Computed values

compound & space group & case & theory & remark & ballistic conductance per width [G₀/nm] & ballistic conductance per cross-sectional area [×10¹⁵ S/m²] & ratio to the bulk's ballistic conductance per area & ratio to the bulk's conductivity (at the same constant relaxation time) & share of the ballistic conductance in the majority spin channel [%] \\
\hline
Mo & Im-3m & free-standing 1.1 nm thick (100) film, 7 atomic layers, with 10.1 N atoms/nm² adsorbed in an ordered layer on the top face, 300 K, current along [001] & PBEsol on rescaled r²SCAN geometries & not checked against measurements & 12.2 & 0.866 & 0.660 & 0.328 & 52 \\